Computed values

Calculations on rock-salt germanium monosulfide (Fm-3m, no. 225) with MACE-MPA-0 (machine-learned potential) yield a shear modulus (Hill average) of 32.21 GPa, a Young's modulus (Hill average) of 83.94 GPa, an elastic constant C11 of 156.3 GPa, an elastic constant C12 of 28.44 GPa and an elastic constant C44 of 19.58 GPa.

With MACE-MPA-0 (machine-learned potential), we obtain for hexagonal AuNa2NbO4 (P-6m2, no. 187) a volume of 15.7 Å³/atom.

With rev-vdW-DF2, we obtain for a nanosheet of MoReSe4 a density of states within about 0.2 eV of the Fermi level of 0.441 states/eV per atom.

With DFT (PBEsol), we obtain for rhombohedral CdMnSeTe (R3m, no. 160) (ferromagnetically ordered) a hole mass (harmonic mean over directions) of 0.128 m_e and a largest spin moment on one atom of 4.298 μB.

Calculations on monoclinic Ge2SiSn3 (Cm, no. 8) with DFT (r2SCAN) yield a shortest distance from Si to its first shell of neighbours of 2.407 Å and a longest distance from Si to its first shell of neighbours of 2.614 Å.

Calculations on rhombohedral AlBiO3 (R-3c, no. 167) with PBE0 yield a theoretical band gap of 4.20 eV.

With PET-MAD-S 1.6 (machine-learned potential), we obtain for tetragonal hafnium disulfide (I4_1/amd, no. 141) a volume of 23.5 Å³/atom.

With PBE+U, we obtain for rhombohedral F3O4Pt3V (R3, no. 146) a formation energy of -1.27 eV/atom.

With PET-MAD-S 1.6 (machine-learned potential), we obtain for BaPtSn (P-6m2) a volume of 30.2 Å³/atom.

Calculations on rhombohedral HfN5Nb2V2 (R3m, no. 160) with DFT (r2SCAN) yield a density of 8.829 g/cm³, a mean distance to the nearest neighbour of 2.144 Å, a lattice constant a of 3.061 Å, a lattice constant c of 37.30 Å and a mean distance from the V site to its 6 nearest neighbours of 2.102 Å.

Calculations on Cd3ZnS2Se2 (I4/mmm) with DFT (PBE) (remark: doubtful) yield a density of states within about 0.2 eV of the Fermi level of 0.129 states/eV per atom.

With DFT (PBEsol), we obtain for trigonal CrN2Zr (P-3m1, no. 164) (remark: not the ground state) a net magnetic moment of 0.58 μB/atom.

With GW (G0W0 from PBE), we obtain for t-zirconia (+3.6% axial strain in the [110] direction) a theoretical smallest direct gap of 5.281 eV. In experiments on ZrO2 (tetragonal, P42/nmc), the smallest direct gap is 5.87 eV (film, nanostructure, 5 nm layers in Al2O3 nanolaminate, Al2O3 absorption subtracted, optical transmission and reflection).

Calculations on monoclinic Fe5O8Zn (Cm, no. 8) with DFT (r2SCAN) yield a largest spin moment on one atom of 4.020 μB.

Calculations on 2H-silicon carbide (P6_3mc, no. 186) (wurtzite-type initial configuration) with GLLB-SC yield a theoretical band gap of 3.83 eV. When it is measured, the band gap is 3.2 eV (2H).

With DFT (PBE), we obtain for monoclinic CGe3 (P2/m, no. 10) a volume of 18.3 Å³/atom.